Simulation summary

## carbon (space group Fd-3m), Al_C-B_C complex, charge +1, spin 1/2, about Cs symmetry, nucleus: C with 4 C at 1.50 to 1.55 Å, 1.5 Å from the atom with the most spin
r2SCAN on HSE06 geometries results
remark: probably depends on the cell's size; in a test radical the isotropic part was over 25% off the all-electron value
¹³C isotropic hyperfine parameter a_iso: -5.78 MHz
anisotropic ¹³C HFC A_aniso (A∥ = A_iso + 2A_aniso): 2.17 MHz

## 4H-SiC (space group P63mc), Ga on Si's site next to Si on C's site, 4H polytype, charge 0, spin 1/2, on the hexagonal site of Si and the quasi-cubic site of C, about Cs symmetry, nucleus: C with 3 Si at 1.86 to 1.87 Å and 1 Ga at 1.96 Å, 3.21 Å from the atom with the most spin, mean of 2 alike
r2SCAN on HSE06 geometries results
remark: in a test radical the isotropic part was over 25% off the all-electron value
¹³C isotropic hyperfine parameter a_iso: 16.4 MHz
anisotropic ¹³C HFC A_aniso (A∥ = A_iso + 2A_aniso): 8.04 MHz